DFT results

Within WC, In3Al2N2P3 [Imm2] is found to have a hole effective mass (harmonic mean over directions) of 0.162 m₀.
Sc5GaN6 [C2/m] was studied in r²SCAN, where its hole effective mass (harmonic mean over directions) equals 0.409 m₀.
MgZnGa4Se6Te2 [C2] was studied in SCAN, where its hole effective mass (harmonic mean over directions) equals 0.362 m₀.
Within MS0, CsAlTe2 [C2/c] is found to have a hole effective mass (harmonic mean over directions) of 1.054 m₀.
Within rVV10, K3Cl2I [P-3m1] is found to have a hole effective mass (harmonic mean over directions) of 1.234 m₀.
TiSnGe2O8 [Immm] was studied in PBEsol, where its hole effective mass (harmonic mean over directions) equals 1.535 m₀ and its excess enthalpy over a mechanical mixture of Cmmm SnGeO4 and Cmmm TiGeO4 equals 17.66 meV/atom.
Within r²SCAN, CsKPb2Br6 [Amm2] is found to have a hole effective mass (harmonic mean over directions) of 0.736 m₀, a G_VRH of 7.56 GPa, an E_Hill of 19.97 GPa, an excess enthalpy over a mechanical mixture of Cmcm CsPbBr3 and Cmcm KPbBr3 of 1.662 meV/atom, a Hill-averaged Poisson ratio of 0.320 and a polycrystalline longitudinal sound velocity of 2.438 km s⁻¹.
Cs4RuO4 [C2/m] was studied in r²SCAN+rVV10 (remark: doubtful), where its hole effective mass (harmonic mean over directions) equals 3.924 m₀.
ordered GaP0.8Sb0.2 [Cm] was studied in r²SCAN (remark: doubtful: two programs disagree under PBEsol), where its hole effective mass (harmonic mean over directions) equals 0.210 m₀.
Within r²SCAN, YGe2NbO6 [Amm2] is found to have a hole effective mass (harmonic mean over directions) of 1.014 m₀.
Sr2FeNbO6 [P21/c] was studied in r²SCAN+rVV10 (remark: not the ground state; doubtful), where its hole effective mass (harmonic mean over directions) equals 0.683 m₀.
Mg2CdZnSe4 [P3m1] was studied in r²SCAN, where its hole effective mass (harmonic mean over directions) equals 0.476 m₀.
In3Ga5Se4S4 [Pm] was studied in PBEsol+D3, where its hole effective mass (harmonic mean over directions) equals 0.304 m₀.
Within PBEsol, Rb2AsOF5 [I4mm] (remark: doubtful) is found to have a hole effective mass (harmonic mean over directions) of 4.065 m₀.
Within r²SCAN, Sr2ZnSeO6 [Fm-3m] (remark: doubtful) is found to have a hole effective mass (harmonic mean over directions) of 1.132 m₀.
Li4BaBi2 [R-3m] was studied in r²SCAN, where its hole effective mass (harmonic mean over directions) equals 0.251 m₀.
A 2D slab of ordered MoSe1.5Te0.5 [C2/m] (2L) was studied in rVV10, where its hole effective mass (harmonic mean over directions) equals 1.063 m₀.
Sr6HfO8 [Fm-3m] was studied in r²SCAN (remark: doubtful), where its hole effective mass (harmonic mean over directions) equals 1.352 m₀.
KBaSb [F-43m] was studied in HSE06 (remark: doubtful), where its hole effective mass (harmonic mean over directions) equals 1.101 m₀.
CoI3 [R-3] was studied in TM, where its hole effective mass (harmonic mean over directions) equals 0.826 m₀.
A 2D slab of SnGeBi4Te8 [P2/m] (layer number N = 1) was studied in rVV10, where its hole effective mass (harmonic mean over directions) equals 0.438 m₀.
Within r²SCAN, RaBiSbO6 [C2] (remark: doubtful) is found to have a hole effective mass (harmonic mean over directions) of 2.528 m₀.
CsHg2TlSe4 [I222] was studied in LAK (remark: doubtful), where its hole effective mass (harmonic mean over directions) equals 1.477 m₀.
Tl2TiCl2Br4 [C2/m] was studied in vdW-DF2 (remark: doubtful), where its hole effective mass (harmonic mean over directions) equals 1.563 m₀.
ordered FeSi1.75Ge0.25 [Imm2] was studied in optPBE-vdW (remark: doubtful: the gap is so narrow that the bands may be inverted), where its hole effective mass (harmonic mean over directions) equals 0.268 m₀.
Bi4S2TeSeCl4 [Cm] was studied in rev-vdW-DF2, where its hole effective mass (harmonic mean over directions) equals 1.097 m₀ and its excess enthalpy over a mechanical mixture of P3m1 Bi2STeCl2 and P3m1 Bi2SSeCl2 equals 1.001 meV/atom.
A sheet of ZrSSe [Pmn21] (5 layers) was studied in rVV10, where its hole effective mass (harmonic mean over directions) equals 0.228 m₀.
Cd4HgS3Se2 [R3m] was studied in HLE16, where its hole effective mass (harmonic mean over directions) equals 0.563 m₀.
BiAs3Se6 [P21/m] was studied in EV93, where its hole effective mass (harmonic mean over directions) equals 0.577 m₀.
LiYI4 [P2/m] was studied in mTASK (remark: doubtful), where its hole effective mass (harmonic mean over directions) equals 1.908 m₀.
Na3LiMn2Br4Cl4 [Pm] was studied in HLE16 (remark: doubtful), where its hole effective mass (harmonic mean over directions) equals 3.981 m₀.
MgCdZn2S4 [I-42m] was studied in TASK, where its hole effective mass (harmonic mean over directions) equals 0.562 m₀.